First-principles data

When Al4B2Mo2Ru (space group Pmmn) is calculated with GGA-PBEsol, the electron-phonon resistivity at 300 K is 37.0 micro-ohm cm.

When Nb2Zr (space group P-3m1) is calculated with r²SCAN, the electron-phonon resistivity at 300 K is 68.3 micro-ohm cm.

We ran r²SCAN on In3SnO6 (space group R-3) and found that its electron-phonon resistivity at 300 K is 16.9 micro-ohm cm.

We ran GGA-PBEsol on B4MgN4Sc5 (space group R-3m) and found that its electron-phonon resistivity at 300 K is 29.7 micro-ohm cm.

When Au2CaSi2 (space group I4/mmm) is calculated with r²SCAN, the electron-phonon resistivity at 300 K is 13.5 micro-ohm cm.

When ZrN (zirconium(III) nitride) (space group P63/mmc) is calculated with r²SCAN, the electron-phonon resistivity at 300 K is 31.2 micro-ohm cm. In the lab, ZrN (rock-salt, Fm-3m) shows a resistivity of 13.6 μΩ cm (bulk, approximate).

When Ga2HfZn (space group P4/mmm) is calculated with r²SCAN, the electron-phonon resistivity at 300 K is 8.4 micro-ohm cm.

We ran r²SCAN on AlB6NbTi (space group P-6m2) and found that its electron-phonon resistivity at 300 K is 14.7 micro-ohm cm.

When V3C2H (space group R-3m) is calculated with r²SCAN, the electron-phonon resistivity at 300 K is 20.9 micro-ohm cm.

When rock-salt samarium monobismuthide is calculated with GGA-PBEsol, the electron-phonon resistivity at 300 K is 21.8 micro-ohm cm.

When Be5Ni6Zn3 (space group P4/mmm) is calculated with r²SCAN, the electron-phonon resistivity at 300 K is 6.7 micro-ohm cm.

When Be3SiV2 (space group R-3m) is calculated with r²SCAN, the electron-phonon resistivity at 300 K is 12.8 micro-ohm cm.

When SnZr3 (space group Pm-3m) is calculated with r²SCAN, the electron-phonon resistivity at 300 K is 60.4 micro-ohm cm.

When Ru3OsSi4 (space group R-3m) is calculated with r²SCAN, the electron-phonon resistivity at 300 K is 4.3 micro-ohm cm.

We ran r²SCAN on BrCsK8 (space group R3m) (remark: relaxed again to a volume 9% larger than its try's) and found that its electron-phonon resistivity at 300 K is 7.4 micro-ohm cm.

We ran r²SCAN on AlGaLi4Mg2 (space group P-4m2) and found that its electron-phonon resistivity at 300 K is 9.0 micro-ohm cm.

When N2ScZr (space group P4/mmm) is calculated with r²SCAN, the electron-phonon resistivity at 300 K is 10.7 micro-ohm cm.

When Sc3As2S (space group Immm) is calculated with r²SCAN, the electron-phonon resistivity at 300 K is 16.6 micro-ohm cm.

We ran r²SCAN on GaIn2Ni3 (space group P-6m2) and found that its electron-phonon resistivity at 300 K is 8.4 micro-ohm cm.

We ran r²SCAN on B4ScTi (space group P6/mmm) and found that its electron-phonon resistivity at 300 K is 7.1 micro-ohm cm.

We ran r²SCAN on GaPd8Pt2 (space group C2/m) and found that its electron-phonon resistivity at 300 K is 23.3 micro-ohm cm.

When B4CTi2Zr (space group R-3m) is calculated with r²SCAN, the electron-phonon resistivity at 300 K is 6.5 micro-ohm cm.

When LaN2 (space group C2/c) is calculated with r²SCAN, the electron-phonon resistivity at 300 K is 24.4 micro-ohm cm.

We ran GGA-PBEsol on AgCdPd2 (space group I4/mmm) and found that its electron-phonon resistivity at 300 K is 2.1 micro-ohm cm.